First-principles data

GaAlN2 (I-42d, no. 122) by r2SCAN meta-GGA => Ga RMS displacement per axis at 0 K 0.035 Å, Al RMS displacement per axis at 0 K 0.041 Å, N RMS displacement per axis at 0 K 0.048 Å
CrB-type HfPt by r2SCAN meta-GGA => Hf RMS displacement per axis at 0 K 0.030 Å, Pt RMS displacement per axis at 0 K 0.030 Å
ErCo(CN)6 (P63/mmc) by r2SCAN meta-GGA => Er RMS displacement per axis at 0 K 0.032 Å, Co RMS displacement per axis at 0 K 0.038 Å, C RMS displacement per axis at 0 K 0.065 Å, N RMS displacement per axis at 0 K 0.080 Å
Y5Co2O12 (P1, no. 1) by r2SCAN+U => Y RMS displacement per axis at 0 K 0.034 Å, Co RMS displacement per axis at 0 K 0.033 Å, O RMS displacement per axis at 0 K 0.053 Å
Co2FeO4 (Imma, no. 74) by r2SCAN+U => Co RMS displacement per axis at 0 K 0.037 Å, Fe RMS displacement per axis at 0 K 0.039 Å, O RMS displacement per axis at 0 K 0.051 Å
K2BaCr2O8 (R-3m, no. 166) by r2SCAN meta-GGA => K RMS displacement per axis at 0 K 0.061 Å, Ba RMS displacement per axis at 0 K 0.050 Å, Cr RMS displacement per axis at 0 K 0.043 Å, O RMS displacement per axis at 0 K 0.072 Å
FeGa (R-3m, no. 166) by r2SCAN meta-GGA => Fe RMS displacement per axis at 0 K 0.042 Å, Ga RMS displacement per axis at 0 K 0.044 Å
La2AgAlTe5 (Cmc2_1, no. 36) by r2SCAN+rVV10 => Ag RMS displacement per axis at 0 K 0.060 Å, La RMS displacement per axis at 0 K 0.040 Å, Al RMS displacement per axis at 0 K 0.055 Å, Te RMS displacement per axis at 0 K 0.041 Å
Ca3(BO3)As (P6_3/mmc, no. 194) by r2SCAN meta-GGA => Ca RMS displacement per axis at 0 K 0.050 Å, B RMS displacement per axis at 0 K 0.052 Å, As RMS displacement per axis at 0 K 0.044 Å, O RMS displacement per axis at 0 K 0.060 Å
Y6CrSi2S14 (P1) by r2SCAN meta-GGA => Y RMS displacement per axis at 0 K 0.041 Å, Cr RMS displacement per axis at 0 K 0.048 Å, Si RMS displacement per axis at 0 K 0.047 Å, S RMS displacement per axis at 0 K 0.051 Å
L12-ordered Cu3Ag by r2SCAN meta-GGA => Cu RMS displacement per axis at 0 K 0.045 Å, Ag RMS displacement per axis at 0 K 0.037 Å
NaBa3PaO6 (R-3c, no. 167) by r2SCAN meta-GGA => Na RMS displacement per axis at 0 K 0.070 Å, Ba RMS displacement per axis at 0 K 0.037 Å, Pa RMS displacement per axis at 0 K 0.027 Å, O RMS displacement per axis at 0 K 0.067 Å